DFT results

crystal & symmetry & system & theory & work function [eV] \\
\hline
Zr5Sn3 & P63/mcm & (10-11) surface, ending in Sn over Zr & r2SCAN meta-GGA & 3.73 \\
BaAu3Ge(100) slab & #129 & outermost layer 2 Au, subsurface BaAuGe & r2SCAN meta-GGA & 4.61 \\
Ca2Au(001) slab & #62 & outermost layer Ca, subsurface Au, Ca and Ca & r2SCAN meta-GGA & 2.84 \\
Zr2Si(100) slab & #140 & outermost layer Zr, subsurface Si & r2SCAN meta-GGA & 2.72 \\